{"formula": "SnSb2Se3S", "sg": "Pm", "xc": "r2SCAN+rVV10", "crystal density [g/cm^3]": 5.54, "ΔE vs. competing phases [meV per atom]": 9, "cohesive energy per atom [eV per atom]": 3.24}
{"formula": "Al2O5Sn", "sg": "P21/c", "xc": "r2SCAN+rVV10", "crystal density [g/cm^3]": 5.40, "ΔE vs. competing phases [meV per atom]": 32, "cohesive energy per atom [eV per atom]": 5.96}
{"formula": "NbO2Sr", "sg": "I4/mmm", "xc": "r2SCAN", "crystal density [g/cm^3]": 5.62, "ΔE vs. competing phases [meV per atom]": 177, "cohesive energy per atom [eV per atom]": 5.99, "electronic density of states at the Fermi level N(E_F) [per eV per atom]": 0.30}
{"formula": "FeHf2N5Zr", "sg": "Cmc21", "xc": "r2SCAN", "crystal density [g/cm^3]": 8.69, "ΔE vs. competing phases [meV per atom]": 37, "cohesive energy per atom [eV per atom]": 6.66}
{"formula": "AcCuO3", "sg": "Pm-3m", "xc": "r2SCAN", "crystal density [g/cm^3]": 9.38, "ΔE vs. competing phases [meV per atom]": -74, "cohesive energy per atom [eV per atom]": 5.47, "electronic density of states at the Fermi level N(E_F) [per eV per atom]": 0.07}
{"formula": "O3Y2", "sg": "P6122", "xc": "r2SCAN", "crystal density [g/cm^3]": 3.67, "cohesive energy per atom [eV per atom]": 6.89, "experimental value": "O3Y2 (cubic, Ia-3): density = 5.03 g/cm³ (X-ray density), cohesive energy = 7.2726 eV per atom (0 K)"}
{"formula": "Cr3CuS5", "sg": "Pna21", "xc": "r2SCAN", "crystal density [g/cm^3]": 4.14, "ΔE vs. competing phases [meV per atom]": 27, "cohesive energy per atom [eV per atom]": 4.14}
{"formula": "NiO5SrY2", "sg": "Pbcm", "xc": "r2SCAN+U", "crystal density [g/cm^3]": 5.30, "ΔE vs. competing phases [meV per atom]": 120}